Task: estimate the LAK on r²SCAN geometries result for a Ga atom (bonded to 4 O; 2.98 Å from the defect) at interstitial H (charge -1; as H on metal; nearest metals Zn at 1.7 Å, In at 1.9 Å, Zn at 2.5 Å, Ga at 3.0 Å and In at 3.1 Å) in amorphous In-Ga-Zn-O (In:Ga:Zn = 3:1:1) (remark: such values missed their lab check; a learned potential made the glass; usually not the lowest form at this charge).
Answer: quadrupole coupling C_Q of ⁷¹Ga 11.2 MHz

Q: What does PBE0-D3(BJ)//ωB97X-D3(BJ) give for the gas-phase ligand-exchange reaction SiCl$_{4}$ + AlH(CH$_{3}$)$_{2}$ → SiHCl$_{3}$ + Al(CH$_{3}$)$_{2}$Cl (remark: not checked against measurements)?
A: The transition-state enthalpy at 298 K (relative to the separated reactants, singlet path, step 1 of 2) is -8.8 kJ/mol.

Q: What does RPBE//rev-vdW-DF2 give for the reaction CH3OH* → CH3O* + H* on Mo(110) precovered with 6.2 Br per nm² (1.12 nm² cell) (remark: not checked against measurements)?
A: The reaction energy (each species adsorbed separately) is -1.11 eV.

Task: estimate the optB88-vdW//rev-vdW-DF2 result for rhodium (111) substrate carrying an adsorbed layer of atomic bromine (1.01 nm² of surface per periodic cell) (remark: lies above a mixture of thinner and denser layers in rev-vdW-DF2).
Answer: mean formation energy per adsorbate (9.9 per nm², against Br2(g)) -1.33 eV

Task: estimate the r²SCAN result for the (31$\bar{4}$2)-twin boundary in A3-structured Hf (remark: not checked against measurements; may depend on the cell's size; the boundary is a wide layer).
Answer: work of separation 3.24 J/m²

Task: estimate the HSE06-D3(BJ)//r²SCAN+rVV10 with a ωB97M-V cluster correction result for the reaction SnCl2(g) + H* → SnHCl2* (insertion in a surface bond) at a surface Si atom on Si(110):H (calculated in a cell of 1.25 square nanometers) (remark: not checked against measurements).
Answer: adsorption energy before reaction (negative if bound) -0.65 eV and reaction energy (from the separated reactants to the product) -0.53 eV

Q: What does HSE06 on r²SCAN geometries give for an O atom (bonded to 2 Ga and 1 Zn; 2.20 Å from the defect) at interstitial H (charge -1; as a hydroxyl; nearest metals Zn at 2.4 Å, Zn at 2.5 Å, In at 2.7 Å, In at 2.8 Å and Ga at 3.2 Å) in a-InGaZnO$_{4}$ (cooling rate 270 K/ps) (remark: such values missed their lab check; a learned potential made the glass; metals trap two of the electrons, and in HSE06 such forms are almost never as stable as charge +1)?
A: The quadrupole coupling C_Q of ¹⁷O is -4.97 MHz.

Task: estimate the B2GP-PLYP-D3(BJ)//ωB97X-D3(BJ) result for the gas-phase dissociative electron attachment e⁻ + SiMe3(CH2tBu) → SiMe3⁻ + CH2tBu (remark: not checked against measurements).
Answer: thermochemical threshold energy at 0 K 2.92 eV